Calculated properties

## monoclinic KLiZnTe2 (C2/m, no. 12)
HSE12 results
calculated smallest direct gap: 2.650 eV

## monoclinic MgAl2GeO6 (C2/c, no. 15)
HSE results
calculated smallest direct gap: 4.586 eV

## monoclinic InGa3TeSe3 (Cm, no. 8), free-standing 2D crystal, layer count 2
rVV10 results
calculated smallest direct gap: 0.620 eV

## monoclinic Sb6SSe3Te5 (Cm, no. 8), free-standing 2D crystal, layer count 2
HSE06+D3 results
calculated smallest direct gap: 0.742 eV

## scheelite-type BaWO4(001) (I4_1/a, no. 88), d_slab = 6.3 Å
HSE06@PBE results
calculated smallest direct gap: 6.454 eV

## trigonal MgCdSSe(11-20) (P3m1, no. 156), d_slab = 6.3 Å
mBEEF results
calculated smallest direct gap: 2.976 eV

## CaSnO3 (Pnma)
HSE results
calculated smallest direct gap: 4.324 eV

## orthorhombic Y2S2Se(010) (Immm, no. 71), d_slab = 10.7 Å
HSE results
calculated smallest direct gap: 3.092 eV